Calculations on the reaction O-Sn(NMe2)3* + H2O → O-Sn(NMe2)2(OH)* + HNMe2 (co-reactant's ligand exchange; following O-H* + Sn(NMe2)4 → O-Sn(NMe2)3* + HNMe2; the grafted Sn is bonded to one O and one OH of the surface) on hydroxylated rutile SnO2(110), with 4.7 terminal OH and 4.7 bridging OH per nm² (1.29 nm² cell) with r2SCAN+rVV10 (remark: sensitive to the slab's thickness) yield a Bader charge on the reacting Sn atom in the transition state of 2.32 e, a Bader charge on the reacting N atom in the transition state of -1.21 e, a Bader charge on the reacting O atom in the transition state of -1.23 e and a Bader charge on the reacting H atom in the transition state of 0.56 e.